Computed values

optB88-vdW gives AuCu2Zn in I4/mmm, no. 139 an average volume per atom of 14 Å³/atom.